{"formula": "Im-3m Na(110) on Pm-3n V3Sb(110)", "xc": "r2SCAN+rVV10", "work of separation (WoS) [J/m^2]": 1.26, "minimum atom–atom distance between film and substrate [angstrom]": 3.03, "contact potential V_c [eV]": -0.962}
{"formula": "MgPd (100) [Pm3̄m] on top of CaMg₂Bi₂ (0001) [P3̄m1]", "xc": "r2SCAN+rVV10", "minimum atom–atom distance between film and substrate [angstrom]": 2.56, "interfacial dipole energy [eV]": 1.18}
{"formula": "NbGe", "sg": "P2₁3", "xc": "r²SCAN", "calculated band gap [eV]": 0.00}
{"formula": "SrMg₂Sb₂ (0001) [P3̄m1] on top of MoTe₂ (0001) [P6₃/mmc]", "xc": "r2SCAN+rVV10", "work of separation (WoS) [J/m^2]": 0.367, "minimum atom–atom distance between film and substrate [angstrom]": 3.17, "interfacial dipole energy [eV]": -0.0702}
{"formula": "La (0001) [P6₃/mmc] on top of YCu₅ (0001) [P6/mmm]", "xc": "r2SCAN+rVV10", "work of separation (WoS) [J/m^2]": 2.69, "minimum atom–atom distance between film and substrate [angstrom]": 2.75, "contact potential V_c [eV]": -1.22}
{"formula": "NdGa₂ (101̄2) [P6/mmm] on top of LiGa (100) [Fd3̄m], coincidence cell 3", "xc": "r2SCAN+rVV10", "work of separation (WoS) [J/m^2]": 1.93, "minimum atom–atom distance between film and substrate [angstrom]": 2.60, "contact potential V_c [eV]": 0.396}
{"formula": "a-Sc₀.₆Al₀.₄O₁.₅ on GaN", "xc": "r²SCAN", "remark": "a learned potential made the glass", "insulator mass density ρ [g cm⁻³]": 3.34, "optical dielectric constant of the insulator": 3.52}
{"formula": "WB₂ (0001) [P6₃/mmc] on top of WN (101̄0) [P6̄m2], coincidence cell 4", "xc": "r2SCAN+rVV10", "work of separation (WoS) [J/m^2]": 3.57, "minimum atom–atom distance between film and substrate [angstrom]": 2.08, "contact potential V_c [eV]": -0.0889}
{"formula": "Ti(0001) on KBr(001) (rock salt structure)", "xc": "r2SCAN+rVV10", "remark": "this method failed a lab check: a work of adhesion's change between two substrates", "interfacial cleavage energy [J/m^2]": 0.620, "interfacial work of adhesion (bounded above by 2γ of the metal) [J/m^2]": 0.618, "Young–Dupré contact angle [deg]": 138}
{"formula": "As₂Te₃ (100) [C2/m] covered by NbSe₂ (0001) [P6₃/mmc]", "xc": "r2SCAN+rVV10 with HSE06 band edges", "remark": "this method failed a lab check: a barrier's change between two metals on one substrate", "electron Schottky barrier [eV]": 0.611, "hole Schottky barrier [eV]": 0.0537}
{"formula": "TiSe₂ (0001) [P3̄m1] on top of Ni₂Si (100) [Pnma]", "xc": "r2SCAN+rVV10", "work of separation (WoS) [J/m^2]": 1.42, "minimum atom–atom distance between film and substrate [angstrom]": 2.22, "contact potential V_c [eV]": 0.899}
{"formula": "Ni (111) [Fm3̄m] on top of MgPSe₃ (0001) [R3̄]", "xc": "r2SCAN+rVV10", "remark": "this method failed a lab check: work of separation", "work of separation (WoS) [J/m^2]": 1.25}